Within WC, MnVO4 in P21/c ((010) plane strained biaxially by +2.4%, remaining dimensions unchanged) is found to have a density of states within about 0.4 eV of the Fermi level of 0.307 states/eV per atom, a spin polarisation near the Fermi level of 74.77 % and a largest spin moment on one atom of 3.141 μB.

CoWP in Pnma was studied in SCAN, where its density of states within about 0.4 eV of the Fermi level equals 0.511 states/eV per atom.

Within PBEsol, Au2CuIn3Sn6 in Cm is found to have a density of states within about 0.4 eV of the Fermi level of 0.429 states/eV per atom.

Within LDA, MnFe3Ge8 in C222 is found to have a density of states within about 0.4 eV of the Fermi level of 0.594 states/eV per atom, a spin polarisation near the Fermi level of -20.78 % and a largest spin moment on one atom of 1.145 μB.

Within r2SCAN+rVV10, Pt5S3Se7 in Cm is found to have a density of states within about 0.4 eV of the Fermi level of 0.185 states/eV per atom.

Within LDA, Sn2WMoS8 in Pmm2 is found to have a density of states within about 0.4 eV of the Fermi level of 0.389 states/eV per atom.

Within revPBE, La3FeAl2O9 in P4/mmm is found to have a density of states within about 0.4 eV of the Fermi level of 0.186 states/eV per atom and a spin polarisation near the Fermi level of -58.54 %.

δ-MoN in P63mc was studied in LDA, where its density of states within about 0.4 eV of the Fermi level equals 0.383 states/eV per atom.

Na2PO8F in P3 was studied in PBEsol (remark: doubtful), where its density of states within about 0.4 eV of the Fermi level equals 0.818 states/eV per atom.

Within PBEsol, WMoSe6 in P21 is found to have a density of states within about 0.4 eV of the Fermi level of 0.417 states/eV per atom.

Within PW91, Fe4AsP in P4mm is found to have a density of states within about 0.4 eV of the Fermi level of 1.006 states/eV per atom and a largest spin moment on one atom of 2.111 μB.

Within LDA, SnCdSSe in P4/mmm is found to have a density of states within about 0.4 eV of the Fermi level of 0.169 states/eV per atom and a highest zone-centre vibration of the computed cell of 237.3 cm⁻¹.

Within rSCAN, Ti3CN2 in Cmcm is found to have a density of states within about 0.4 eV of the Fermi level of 0.347 states/eV per atom.

NaLiMn4S8 in F-43m was studied in PBEsol (remark: doubtful), where its density of states within about 0.4 eV of the Fermi level equals 0.491 states/eV per atom and its spin polarisation near the Fermi level equals -84.69 %.

Within r2SCAN+rVV10, Ti2PtNiSi2 in P21/m is found to have a density of states within about 0.4 eV of the Fermi level of 0.449 states/eV per atom.

Within optB88-vdW, Al3B5N4As4 in Cm (fixed Al3B5N4P4 cell) (remark: doubtful: the average over energy may be far from the value at the Fermi level itself, and can even change the other way) is found to have a density of states within about 0.4 eV of the Fermi level of 0.171 states/eV per atom.